Calculations on Sc2FePdC (P4/mmm, tetragonal) with r2SCAN yield a G-modulus of 64.5 GPa, a Young's modulus (Y) of 166 GPa, a lateral contraction ratio ν of 0.28, a theoretical density of 5.78 g/cc, a bulk modulus under hydrostatic loading of 126 GPa and a universal elastic anisotropy (AU) of 1.0.
With r2SCAN, we obtain for Mg2Co3Ga (P6_3/mmc, hexagonal) a magnetic moment at the Mg site of -0.07 Bohr magnetons, a magnetic moment at the Co site of 1.61 Bohr magnetons and a magnetic moment at the Ga site of -0.03 Bohr magnetons.
Calculations on PbVOF5 (Pbcm, orthorhombic) with r2SCAN yield an average atomic basin volume of lead from Bader analysis of 20.9 Å^3, an average atomic basin volume of vanadium from Bader analysis of 6.2 Å^3, an average atomic basin volume of oxygen from Bader analysis of 16.4 Å^3 and an average atomic basin volume of fluorine from Bader analysis of 13.6 Å^3.
With r2SCAN, we obtain for BaIrAl4 (Pmma, orthorhombic) an absorption cross section per unit volume of a small sphere in water from 400 to 700 nm of 15 μm²/μm³ and an absorption cross section per unit volume of a small sphere in water from 700 to 1350 nm of 5.9 μm²/μm³.
Calculations on Ba5V2O4S8 (Cmce, orthorhombic) with r2SCAN yield a m*_DOS (electrons) of 3.9 m_0, a conduction band effective density of states Nc at 300 K of 2e+20 cm^-3, a splitting between the lowest and second-lowest conduction bands of 0.00 eV, a valence-band hole effective mass of 2.7 m_0, a mdh* of 7.8 m_0 and an effective valence band density of states (300 K) of 5.5e+20 cm^-3.
Calculations on LaY3(BO3)4 (R32) with r2SCAN yield an energy above the hull (EAH) of 45 meV atom⁻¹, an atomisation energy per atom of 7.08 eV per atom and a theoretical density of 4.19 g/cc.
Calculations on La3Ga5Al6 (Pmmn, orthorhombic) with r2SCAN yield an atomic volume of 21.0 Å³ per atom.
Calculations on pyrochlore Bi2Sn2O7 (Fd-3m) with r2SCAN yield an avg. Bader charge (Bi) of 2.00 e, an avg. Bader charge (Sn) of 2.58 e and an avg. Bader charge (O) of -1.31 e.
With r2SCAN, we obtain for Ir3InGa2 (P4/mmm, tetragonal) an atomic volume of 14.8 Å³ per atom.
Calculations on CaPd6Al4 (P-6m2) with r2SCAN yield a compression modulus of 134 GPa.
Calculations on MnV3O8 (Cm) with HSE06 yield a theoretical band gap of 1.13 eV.
Calculations on BaCaPuO6 (P-31c, trigonal) with r2SCAN yield an energy above the hull (EAH) of 141 meV atom⁻¹, an atomisation energy per atom of 5.32 eV per atom, a theoretical density of 5.45 g/cc and a formation energy with SOC of -2.699 eV per atom.
Calculations on Sc2SnSe4 (C2/m) with r2SCAN+rVV10 yield a bulk modulus divided by modulus of rigidity of 1.93, a vl of 4.23 km/s, a shear wave velocity of 2.34 km/s, a Debye velocity of 2.61 km/s, a θD of 262 K and a minimal lattice thermal conductivity (k_min) of 0.56 W/m-K.
With r2SCAN, we obtain for AgS (Cmcm) an Ag 4d orbital occupancy per atom of 9.8, a barycentre of the filled part of the Ag 4d band referenced to the Fermi energy of -3.78 eV, a S 3p orbital occupancy per atom of 4.6 and a barycentre of the filled part of the S 3p band referenced to the Fermi energy of -3.70 eV.
Calculations on Ba3LaTe4 (Cmmm, orthorhombic) with r2SCAN+rVV10 yield an imaginary dielectric function ε2 (interband only) at 0.5 eV of 0.70, an imaginary dielectric function ε2 (interband only) at 0.75 eV of 1.0, an imaginary dielectric function ε2 (interband only) at 1 eV of 1.3, an imaginary dielectric function ε2 (interband only) at 1.25 eV of 1.3, an imaginary dielectric function ε2 (interband only) at 1.5 eV of 0.47 and an imaginary dielectric function ε2 (interband only) at 2 eV of 0.26.
With r2SCAN, we obtain for ScPd12Sn3 (P4/mmm) an absorption cross section per unit volume of a small sphere in water from 400 to 700 nm of 13 μm²/μm³ and an absorption cross section per unit volume of a small sphere in water from 700 to 1350 nm of 3.1 μm²/μm³.
Calculations on C8H10FeN4O6S2 (P-1, triclinic) with r2SCAN+rVV10 yield a magnetization of 0.15 T.
With r2SCAN, we obtain for C10H12IN3O (P-1, triclinic) a r2SCAN band gap before spin-orbit correction of 2.59 eV.
Calculations on Tl2AgCu2F7 (I4/mmm, tetragonal) with HSE06 yield a maximum magnitude of the atomic-sphere moment μ(Cu) of 0.83 Bohr magnetons.
With r2SCAN+SOC, we obtain for Cs4PbCd3Cl12 (Im-3m, cubic) a r2SCAN band gap with spin-orbit coupling of 2.91 eV.
Calculations on Sr4PdGa (C2/c, monoclinic) with r2SCAN yield a ΔEf of -0.36 eV per atom.
Calculations on C32H24N2O2 (C2, monoclinic) with r2SCAN+rVV10 yield a C 2p orbital occupancy per atom of 2.8, a band center ε_2p − E_VBM of occupied C states of -4.74 eV, a H 1s orbital occupancy per atom of 0.7, a band center ε_1s − E_VBM of occupied H states of -5.69 eV, an O 2p orbital occupancy per atom of 4.5 and a band center ε_2p − E_VBM of occupied O states of -3.83 eV.
With r2SCAN, we obtain for Y2Ni3RhGa4 (P-4m2) a Ga 4s orbital occupancy per atom of 1.2, a barycentre of the filled part of the Ga 4s band referenced to the Fermi energy of -6.87 eV, a Ga 4p orbital occupancy per atom of 2.4 and a barycentre of the filled part of the Ga 4p band referenced to the Fermi energy of -2.99 eV.
Calculations on ScIr2SiB (I4mm) with r2SCAN yield an imaginary dielectric function ε2 (interband only) at 3 eV of 13 and an imaginary dielectric function ε2 (interband only) at 5 eV of 10.